Computed values

Compound  System  Method  Remark  Result
the aqueous oxidation of the In-N bond of In(OH)2(H2O)-NH2 (a cluster model of InN) by H2O2  3 further explicit waters, etchant at 1 mol/L, multistep oxidation  PBE0-D3(BJ)/SMD//B3LYP-D4  this method missed its lab check; includes the metal's uptake of water; the metal may hold too few waters  ΔGRC relative to isolated reactants (T = 25 °C) -9.8 kJ/mol; G(TS1) − G(separated reactants) for In–O formation at 25 °C 29.0 kJ/mol; Gibbs energy with respect to the infinitely separated reactants of the intermediate with the bond intact and a new group other than water coordinated to the metal at 25 °C -2.2 kJ/mol; Gibbs energy of the second transition state relative to the separated reactants (In-O forms, N-O forms, In-N breaks and O-O breaks, 25 °C) 131.5 kJ/mol; ΔGPC relative to isolated reactants (T = 25 °C) -87.1 kJ/mol
the aqueous cleavage of the Ge-Si bond of Ge(GeH3)2(OH)-SiH3 (a cluster model of SiGe) by OH⁻  3 further explicit waters, etchant at 1 mol/L, associative path  ωB97M-V/SMD//B3LYP-D4  this method missed its lab check  ΔGRC relative to isolated reactants (T = 25 °C) 14.4 kJ/mol; Gibbs energy of activation for TS1 measured from the separated reactants (Ge-O formation and H transfer, 25 °C) 31.7 kJ/mol; ΔG(INT1, adduct) at 25 °C relative to separated reactants 30.7 kJ/mol; ΔG of TS2 vs. separated reactants (Ge–Si cleavage, 25 °C) 80.2 kJ/mol; relative Gibbs energy ΔG of INT2 (bond cleaved, incoming group bound to the central atom, 25 °C, separated reactants as zero) 75.1 kJ/mol; relative Gibbs energy of the third transition state (hydrogen transfer, 25 °C, separated reactants = 0) 87.9 kJ/mol
aqueous cleavage of the Si-O bond of SiH(OSiH3)2-OSiH3 (a cluster model of hydrogen silsesquioxane) by water (helped by H3PO4)  microsolvated by 3 extra waters, 1 mol/L etchant, associative route  ωB97M-V/C-PCM//B3LYP-D4  this method missed its lab check  ΔGRC relative to isolated reactants (T = 25 °C) 28.1 kJ/mol; G(TS1) − G(separated reactants) for Si–O formation at 25 °C 72.6 kJ/mol; Gibbs free energy change for forming the intermediate adduct from the separated reactants at 25 °C 71.6 kJ/mol; ΔG(TS2, Si–O cleavage + 2 H transfers) vs. separated reactants at 25 °C 80.2 kJ/mol; ΔGPC relative to isolated reactants (T = 25 °C) 33.0 kJ/mol
aqueous cleavage of the Si-O bond of Si(OH)-O at a corner of the cage Si4O6, whose other corners bear H (a cluster model of SiO2) by F⁻  microsolvated by 3 extra waters, 1 mol/L etchant, associative route  PBE0-D3(BJ)/SMD//B3LYP-D4  this method missed its lab check  ΔGRC relative to isolated reactants (T = 25 °C) 8.4 kJ/mol; G(TS1) − G(separated reactants) for Si–F formation at 25 °C 38.1 kJ/mol; Gibbs free energy change for forming the intermediate adduct from the separated reactants at 25 °C 3.3 kJ/mol; ΔG of TS2 vs. separated reactants (Si–O cleavage, 25 °C) 8.2 kJ/mol; ΔGPC relative to isolated reactants (T = 25 °C) -54.8 kJ/mol
aqueous cleavage of the Ga-O bond of Ga(OH)2(H2O)-OZn(OH)(H2O)2 (a cluster model of an oxide of In, Ga, Zn or Sn, such as IGZO or ITO) by oxalic acid  3 additional explicit water molecules, 1 M etchant, pathway in which the metal first binds the incoming group  ωB97M-V/C-PCM//B3LYP-D4  this method missed its lab check; includes the metal's uptake of water; the metal may hold too few waters; forms with a further bridge, which can be much lower, were left out  ΔGRC relative to isolated reactants (T = 25 °C) -29.2 kJ/mol; ΔG(INT1) at 25 °C relative to separated reactants (scissile bond intact, incoming non-water ligand coordinated to the metal) -38.0 kJ/mol; Gibbs free energy of the second intermediate (bond intact, new non-water ligand on the metal) relative to the separated reactants at 25 °C -64.6 kJ/mol; Gibbs free energy of the third intermediate (bond intact, new non-water ligand on the metal) relative to the separated reactants at 25 °C -34.2 kJ/mol; ΔGPC relative to isolated reactants (T = 25 °C) -30.3 kJ/mol
Si–O bond cleavage in SiF₃-OPO(OH)₂ (a cluster model of phosphosilicate glass) by HF₂⁻ in aqueous solution  microsolvated by 3 extra waters, 1 mol/L etchant, associative route  ωB97M-V/C-PCM//B3LYP-D4  this method missed its lab check  ΔGRC relative to isolated reactants (T = 25 °C) -7.9 kJ/mol; Gibbs energy of activation for TS1 measured from the separated reactants (Si-O formation and H transfer, 25 °C) -15.4 kJ/mol; ΔG(INT1, adduct) at 25 °C relative to separated reactants -41.2 kJ/mol; relative Gibbs energy of TS2 (2 H transfers, 25 °C, separated reactants = 0) -31.5 kJ/mol; Gibbs free energy of the second intermediate (adduct) relative to the separated reactants at 25 °C -30.3 kJ/mol; relative Gibbs energy of transition state 3 (Si-F formation and 3 H transfers, separated reactants = 0, 25 °C) -28.3 kJ/mol
reaction in which H₂O₂ in water oxidizes the silicon–germanium bond of the SiGe model cluster Si(SiH₃)₂(OH)-GeH₃  with 3 extra water molecules treated explicitly, 1 mol L⁻¹ etchant, oxidation via a multistep mechanism  PBE0-D3(BJ)/SMD//B3LYP-D4  this method missed its lab check  ΔGRC relative to isolated reactants (T = 25 °C) 10.9 kJ/mol; ΔG(INT1, adduct) at 25 °C relative to separated reactants 72.0 kJ/mol; free energy of the hydrogen-transfer transition state TS2 with respect to the isolated reactants at 25 °C 76.1 kJ/mol; Gibbs free energy of the second intermediate (adduct) relative to the separated reactants at 25 °C 75.5 kJ/mol; Gibbs energy of the third transition state relative to the separated reactants (Ge-O forms, Si-Ge breaks, O-O breaks and 2 H transfers, 25 °C) 82.9 kJ/mol; ΔGPC relative to isolated reactants (T = 25 °C) -410.7 kJ/mol
cleavage of the Si–N bond by aqueous HF₂⁻ in the Si(NH₂)₃-N(CH₃)₂ cluster model of SiCN  microsolvated by 3 extra waters, 1 mol/L etchant, associative route  r2SCAN-D4/SMD//B3LYP-D4  this method missed its lab check  ΔGRC relative to isolated reactants (T = 25 °C) -3.7 kJ/mol; G(TS1) − G(separated reactants) for Si–F formation at 25 °C 16.5 kJ/mol; Gibbs free energy change for forming the intermediate adduct from the separated reactants at 25 °C -34.1 kJ/mol; ΔG of TS2 vs. separated reactants (Si–N cleavage, 25 °C) -19.4 kJ/mol; ΔGPC relative to isolated reactants (T = 25 °C) -47.0 kJ/mol
acid hydrolysis of the Si–C bond in the low-k organosilicate cluster model Si(OH)F₂-CH₃ by aqueous H₃O⁺  microsolvated by 3 extra waters, 1 mol/L etchant, associative route  ωB97M-V/SMD//B3LYP-D4  this method missed its lab check; probably too high, as the hydronium must stay beside the bond  ΔGRC relative to isolated reactants (T = 25 °C) 32.4 kJ/mol; Gibbs free energy change for forming the intermediate adduct from the separated reactants at 25 °C 67.5 kJ/mol; TS2 free energy relative to the reactants at infinite separation (Si-C breaking, transfer of 3 H, T = 25 °C) 191.4 kJ/mol; ΔGPC relative to isolated reactants (T = 25 °C) -38.4 kJ/mol
Si-N bond breaking in silicon nitride (modeled by the cluster Si(NHSiH₃)₃-NH₂) by H2O with assistance from F⁻ in aqueous solution  microsolvated by 3 extra waters, 1 mol/L etchant, associative route  PBE0-D3(BJ)/SMD//B3LYP-D4  this method missed its lab check  ΔGRC relative to isolated reactants (T = 25 °C) 18.6 kJ/mol; G(TS1) − G(separated reactants) for Si–O formation at 25 °C 99.6 kJ/mol; Gibbs free energy change for forming the intermediate adduct from the separated reactants at 25 °C 13.1 kJ/mol; ΔGPC relative to isolated reactants (T = 25 °C) -29.7 kJ/mol
the aqueous cleavage of the Si-C bond of Si(OH)F2-CH2SiH3 (a cluster model of SiC or SiCO) by HF2⁻  3 further explicit waters, etchant at 1 mol/L, associative path  PBE0-D3(BJ)/SMD//B3LYP-D4  this method missed its lab check  ΔGRC relative to isolated reactants (T = 25 °C) 10.5 kJ/mol; Gibbs energy of the first transition state relative to the separated reactants (Si-F forms and Si-O forms, 25 °C) 92.7 kJ/mol; ΔG(INT1, adduct) at 25 °C relative to separated reactants 51.8 kJ/mol; Gibbs energy of the Si–O cleavage/H-transfer transition state TS2 at 25 °C relative to the reactants at infinite separation 90.0 kJ/mol; Gibbs free energy of the second intermediate (adduct) relative to the separated reactants at 25 °C 25.5 kJ/mol; G(TS3, Si-F forming) − G(separated reactants) at 25 °C 71.9 kJ/mol
Si nitride Si-N bond cleavage by F⁻ (Si(NH₂)₃-NH₂ cluster, water as solvent)  microsolvated by 3 extra waters, 1 mol/L etchant, associative route  ωB97M-V/C-PCM//B3LYP-D4  this method missed its lab check  ΔGRC relative to isolated reactants (T = 25 °C) 32.4 kJ/mol; G(TS1) − G(separated reactants) for Si–F formation at 25 °C 76.2 kJ/mol; ΔG(INT1, adduct) at 25 °C relative to separated reactants 56.0 kJ/mol; free energy of the hydrogen-transfer transition state TS2 with respect to the isolated reactants at 25 °C 60.9 kJ/mol; Gibbs free energy of the second intermediate (adduct) relative to the separated reactants at 25 °C 44.7 kJ/mol; ΔG(TS3, Si–N cleavage) vs. separated reactants at 25 °C 75.3 kJ/mol